DFT results

hydroxylated wurtzite ZnO(0001), with 5.6 bridging OH per nm², bis(ethylcyclopentadienyl)ruthenium adsorbed on a full inhibitor layer of butanethiol (bound by BuSH + OH* → C4H9S* + H2O; 5.5 per nm²), 1.44 nm² cell, gas at 10 Pa by transition-state theory on optB88-vdW//r²SCAN+rVV10 (remark: not checked against measurements; the polar slab has an unscreened field; with estimated vibrations) -> log10 of the equilibrium fractional coverage of the molecular (non-dissociated) precursor state at 250 °C, ignoring its reactions -8.9